AgAuIn2O4 [P2/m] was studied in r2SCANh, where its calculated VBM–CBM gap equals 1.37 eV.
Within DFT-r2SCAN, VPd<sub>2</sub>NiGe<sub>2</sub>(100) [P2<sub>1</sub>/m, monoclinic] (6.2 Å thick layer) is found to have a calculated VBM–CBM gap of 0.00 eV.
The (010) surface of SrCF [C2/m] (8.1 Å film) was studied in DFT-HSE06, where its calculated VBM–CBM gap equals 4.56 eV.
Within SOGGA, the (001) face of CsO<sub>3</sub> (caesium ozonide) [P2<sub>1</sub>/c, monoclinic] (7.7 Å thick layer) (remark: doubtful: the cells may differ in a second way, such as a distortion that only some of them made, so their differences needn't come from the stated change) is found to have a calculated VBM–CBM gap of 0.66 eV.
Within PBEsol+DMFT, a slab cut parallel to the (100) plane of MgCdZn<sub>4</sub>O<sub>6</sub> (film thickness ca. 13 Å, Miller indices {001} in the underlying tetragonal lattice, Ni substitution at the outermost Zn positions) is found to have a calculated VBM–CBM gap of 2.90 eV.
Within DFT-r2SCAN, Mo<sub>3</sub>MnAl<sub>2</sub>C<sub>2</sub>(11-20) [P3m1, trigonal] (4.4 Å thick layer) is found to have a calculated VBM–CBM gap of 0.00 eV.
Within HISS, YTi<sub>2</sub>Co<sub>2</sub> [I4/mmm, tetragonal] is found to have a calculated VBM–CBM gap of 0.00 eV.
MgCd2Se2Te [P3m1] was studied in DFT-HSE06, where its calculated VBM–CBM gap equals 1.30 eV.
cubic Cs<sub>2</sub>NaAlF<sub>6</sub>(110) (9.1 Å thick layer) was studied in DFT-HSE06, where its calculated VBM–CBM gap equals 7.03 eV.
Within DFT-r2SCAN, MgLaRhSi<sub>2</sub>(100) [I-4m2, tetragonal] (6.2 Å thick layer) is found to have a calculated VBM–CBM gap of 0.00 eV.
Within DFT-HSE06, Ga<sub>6</sub>NP<sub>4</sub>As [R3, rhombohedral] is found to have a calculated VBM–CBM gap of 1.12 eV.
B<sub>2</sub>NP(100) [P-4m2, tetragonal] (10.1 Å thick layer) was studied in HISS, where its calculated VBM–CBM gap equals 1.20 eV.